DFT results

With DFT (r2SCAN), we obtain for Mg3Au4 (R-3, no. 148) an average imaginary part of the interband relative permittivity (800–2500 nm) of 48.

With DFT (r2SCAN), we obtain for Ta2Cr3Co (R-3m, no. 166) an average imaginary part of the interband relative permittivity (800–2500 nm) of 43.

Calculations on TaV2B (Cmcm) with DFT (r2SCAN) yield an average imaginary part of the interband relative permittivity (800–2500 nm) of 42.

Calculations on Hf2Cu2Al3 (Cmcm, no. 63) with DFT (r2SCAN) yield an average imaginary part of the interband relative permittivity (800–2500 nm) of 38.